Simulation summary

gas-phase reaction BiCl2(NMe2) → BiCl2 + NMe2 | a collision-limit estimate on PBE0-D3(BJ) (remark: not checked against measurements) | log10(k∞,max/s⁻¹) at 200 °C -0.5 | log10(k∞,max/s⁻¹) at 300 °C 2.9 | log10(k∞,max/s⁻¹) at 400 °C 5.3
gas-phase reaction BH2(NiPr2) → BH2 + NiPr2 | a collision-limit estimate on CCSD(T)//PBE0-D3(BJ) (remark: not checked against measurements) | log10(k∞,max/s⁻¹) at 200 °C -40.4 | log10(k∞,max/s⁻¹) at 300 °C -29.9 | log10(k∞,max/s⁻¹) at 400 °C -22.6
gas-phase reaction ZnCl(OEt) → ZnCl + OEt | a collision-limit estimate on r2SCAN-D4//PBE0-D3(BJ) (remark: not checked against measurements) | log10(k∞,max/s⁻¹) at 200 °C -17.3 | log10(k∞,max/s⁻¹) at 300 °C -11.0 | log10(k∞,max/s⁻¹) at 400 °C -6.6
gas-phase reaction HfCl2(OH)2 → HfCl(OH)2 + Cl | a collision-limit estimate on ωB97M(2)//PBE0-D3(BJ) (remark: not checked against measurements) | log10(k∞,max/s⁻¹) at 200 °C -39.5 | log10(k∞,max/s⁻¹) at 300 °C -29.7 | log10(k∞,max/s⁻¹) at 400 °C -22.9
gas-phase reaction Sn(SiCl3)Cl3 → SnCl3 + SiCl3 | a collision-limit estimate on r2SCAN-D4//PBE0-D3(BJ) (remark: not checked against measurements) | log10(k∞,max/s⁻¹) at 200 °C -5.4 | log10(k∞,max/s⁻¹) at 300 °C -1.0 | log10(k∞,max/s⁻¹) at 400 °C 2.1
gas-phase reaction MgBr → Mg + Br | a collision-limit estimate on ωB97M(2)//PBE0-D3(BJ) (remark: not checked against measurements) | log10(k∞,max/s⁻¹) at 200 °C -14.1 | log10(k∞,max/s⁻¹) at 300 °C -9.2 | log10(k∞,max/s⁻¹) at 400 °C -5.8
gas-phase reaction TiCl3(OMe) → TiCl2(OMe) + Cl | a collision-limit estimate on PBE0-D3(BJ) (remark: not checked against measurements) | log10(k∞,max/s⁻¹) at 200 °C -24.2 | log10(k∞,max/s⁻¹) at 300 °C -16.8 | log10(k∞,max/s⁻¹) at 400 °C -11.7
gas-phase reaction TiBr2 → TiBr + Br | a collision-limit estimate on r2SCAN-D4//PBE0-D3(BJ) (remark: not checked against measurements) | log10(k∞,max/s⁻¹) at 200 °C -30.0 | log10(k∞,max/s⁻¹) at 300 °C -22.0 | log10(k∞,max/s⁻¹) at 400 °C -16.3
the gas-phase reaction ZnCl(NiPr2) → ZnCl + NiPr2 | a collision-limit estimate on ωB97M-V//PBE0-D3(BJ) (remark: not checked against measurements; unsure, as CCSD(T) disagrees) | log10(k∞,max/s⁻¹) at 200 °C -13.9 | log10(k∞,max/s⁻¹) at 300 °C -8.2 | log10(k∞,max/s⁻¹) at 400 °C -4.2
the gas-phase reaction MnCp(CO)2(PH3) → MnCp(CO)(PH3) + CO | a collision-limit estimate on ωB97M(2)//PBE0-D3(BJ) (remark: not checked against measurements; far from the other functionals) | log10(k∞,max/s⁻¹) at 200 °C -14.9 | log10(k∞,max/s⁻¹) at 300 °C -9.0 | log10(k∞,max/s⁻¹) at 400 °C -4.9
gas-phase reaction B(iBu)3 → B(iBu)2 + iBu | a collision-limit estimate on PBE0-D3(BJ) (remark: not checked against measurements) | log10(k∞,max/s⁻¹) at 200 °C -22.5 | log10(k∞,max/s⁻¹) at 300 °C -14.8 | log10(k∞,max/s⁻¹) at 400 °C -9.4
gas-phase reaction NbCl4(NHMe) → NbCl4 + NHMe | a collision-limit estimate on CCSD(T)//PBE0-D3(BJ) (remark: not checked against measurements) | log10(k∞,max/s⁻¹) at 200 °C -10.3 | log10(k∞,max/s⁻¹) at 300 °C -5.2 | log10(k∞,max/s⁻¹) at 400 °C -1.7
the gas-phase reaction InMe2(NSi2H6) → InMe2 + NSi2H6, NSi2H6: disilylamido | a collision-limit estimate on ωB97M(2)//PBE0-D3(BJ) (remark: not checked against measurements) | log10(k∞,max/s⁻¹) at 200 °C -21.0 | log10(k∞,max/s⁻¹) at 300 °C -13.8 | log10(k∞,max/s⁻¹) at 400 °C -8.8
gas-phase reaction MoCpMe(CO)3 → MoCpMe(CO)2 + CO | a collision-limit estimate on CCSD(T)//PBE0-D3(BJ) (remark: not checked against measurements) | log10(k∞,max/s⁻¹) at 200 °C 1.7 | log10(k∞,max/s⁻¹) at 300 °C 4.6 | log10(k∞,max/s⁻¹) at 400 °C 6.6
gas-phase reaction SiH2(CO) → SiH2 + CO | a collision-limit estimate on CCSD(T)//PBE0-D3(BJ) (remark: not checked against measurements) | log10(k∞,max/s⁻¹) at 200 °C 7.0 | log10(k∞,max/s⁻¹) at 300 °C 8.7 | log10(k∞,max/s⁻¹) at 400 °C 9.8
the gas-phase reaction SbHCl2 → SbCl2 + H | a collision-limit estimate on r2SCAN-D4//PBE0-D3(BJ) (remark: not checked against measurements) | log10(k∞,max/s⁻¹) at 200 °C -11.2 | log10(k∞,max/s⁻¹) at 300 °C -6.4 | log10(k∞,max/s⁻¹) at 400 °C -3.0
the gas-phase reaction Zr(OH)3 → Zr(OH)2 + OH | a collision-limit estimate on ωB97M(2)//PBE0-D3(BJ) (remark: not checked against measurements; a ground state's spin is unsure) | log10(k∞,max/s⁻¹) at 200 °C -45.3 | log10(k∞,max/s⁻¹) at 300 °C -34.5 | log10(k∞,max/s⁻¹) at 400 °C -27.0
the gas-phase reaction Al(iPr-amd)3 → Al(iPr-amd)2 + iPr-amd, iPr-amd: N,N'-diisopropylacetamidinato | a collision-limit estimate on ωB97M-V//PBE0-D3(BJ) (remark: not checked against measurements) | log10(k∞,max/s⁻¹) at 200 °C -32.1 | log10(k∞,max/s⁻¹) at 300 °C -22.5 | log10(k∞,max/s⁻¹) at 400 °C -15.8
gas-phase reaction PdMe2(cod) → PdMe2 + cod, cod: 1,5-cyclooctadiene | a collision-limit estimate on CCSD(T)//PBE0-D3(BJ) (remark: not checked against measurements) | log10(k∞,max/s⁻¹) at 200 °C 0.9 | log10(k∞,max/s⁻¹) at 300 °C 4.2 | log10(k∞,max/s⁻¹) at 400 °C 6.4
the gas-phase reaction Zn(acac)2(NH3) → Zn(acac)2 + NH3, acac: acetylacetonato | a collision-limit estimate on ωB97M(2)//PBE0-D3(BJ) (remark: not checked against measurements) | log10(k∞,max/s⁻¹) at 200 °C 12.2 | log10(k∞,max/s⁻¹) at 300 °C 12.9
gas-phase reaction Ti(NCO)4 → Ti(NCO)3 + NCO | a collision-limit estimate on r2SCAN-D4//PBE0-D3(BJ) (remark: not checked against measurements) | log10(k∞,max/s⁻¹) at 200 °C -27.0 | log10(k∞,max/s⁻¹) at 300 °C -18.9 | log10(k∞,max/s⁻¹) at 400 °C -13.2
gas-phase reaction Al(SiMe3)3 → Al(SiMe3)2 + SiMe3 | a collision-limit estimate on r2SCAN-D4//PBE0-D3(BJ) (remark: not checked against measurements) | log10(k∞,max/s⁻¹) at 200 °C -8.8 | log10(k∞,max/s⁻¹) at 300 °C -3.9 | log10(k∞,max/s⁻¹) at 400 °C -0.5
gas-phase reaction Si(NMe2)3(OEt) → Si(NMe2)3 + OEt | a collision-limit estimate on PBE0-D3(BJ) (remark: not checked against measurements) | log10(k∞,max/s⁻¹) at 200 °C -31.2 | log10(k∞,max/s⁻¹) at 300 °C -22.0 | log10(k∞,max/s⁻¹) at 400 °C -15.6
gas-phase reaction La(SiH3)Cl2 → LaCl2 + SiH3 | a collision-limit estimate on ωB97M-V//PBE0-D3(BJ) (remark: not checked against measurements) | log10(k∞,max/s⁻¹) at 200 °C -9.4 | log10(k∞,max/s⁻¹) at 300 °C -4.8 | log10(k∞,max/s⁻¹) at 400 °C -1.5
gas-phase reaction VCl3(OtBu) → VCl3 + OtBu | a collision-limit estimate on r2SCAN-D4//PBE0-D3(BJ) (remark: not checked against measurements) | log10(k∞,max/s⁻¹) at 200 °C -19.5 | log10(k∞,max/s⁻¹) at 300 °C -12.7 | log10(k∞,max/s⁻¹) at 400 °C -8.0
gas-phase reaction GaCl3(OH2) → GaCl3 + H2O | a collision-limit estimate on CCSD(T)//PBE0-D3(BJ) (remark: not checked against measurements) | log10(k∞,max/s⁻¹) at 200 °C 8.0 | log10(k∞,max/s⁻¹) at 300 °C 9.5 | log10(k∞,max/s⁻¹) at 400 °C 10.4
gas-phase reaction Cr(CO)5(PF3) → Cr(CO)5 + PF3 | a collision-limit estimate on PBE0-D3(BJ) (remark: not checked against measurements) | log10(k∞,max/s⁻¹) at 200 °C -0.8 | log10(k∞,max/s⁻¹) at 300 °C 2.6 | log10(k∞,max/s⁻¹) at 400 °C 4.9
gas-phase reaction SnH2Cl2 → SnHCl2 + H | a collision-limit estimate on ωB97M-V//PBE0-D3(BJ) (remark: not checked against measurements) | log10(k∞,max/s⁻¹) at 200 °C -16.1 | log10(k∞,max/s⁻¹) at 300 °C -10.3 | log10(k∞,max/s⁻¹) at 400 °C -6.3
gas-phase reaction Cr(guan)3 → Cr(guan)2 + guan, guan: N,N'-diisopropyl-2-dimethylamidoguanidinato | a collision-limit estimate on PBE0-D3(BJ) (remark: not checked against measurements) | log10(k∞,max/s⁻¹) at 200 °C -2.2 | log10(k∞,max/s⁻¹) at 300 °C 2.0 | log10(k∞,max/s⁻¹) at 400 °C 5.0
the gas-phase reaction ZrCl3(OPh) → ZrCl3 + OPh | a collision-limit estimate on ωB97M(2)//PBE0-D3(BJ) (remark: not checked against measurements) | log10(k∞,max/s⁻¹) at 200 °C -27.6 | log10(k∞,max/s⁻¹) at 300 °C -19.6 | log10(k∞,max/s⁻¹) at 400 °C -13.9
gas-phase reaction Ti(NEt2)4 → Ti(NEt2)3 + NEt2 | a collision-limit estimate on PBE0-D3(BJ) (remark: not checked against measurements) | log10(k∞,max/s⁻¹) at 200 °C -13.0 | log10(k∞,max/s⁻¹) at 300 °C -7.1 | log10(k∞,max/s⁻¹) at 400 °C -3.0
gas-phase reaction GeH2(CO) → GeH2 + CO | a collision-limit estimate on ωB97M(2)//PBE0-D3(BJ) (remark: not checked against measurements) | log10(k∞,max/s⁻¹) at 200 °C 9.2 | log10(k∞,max/s⁻¹) at 300 °C 10.5 | log10(k∞,max/s⁻¹) at 400 °C 11.3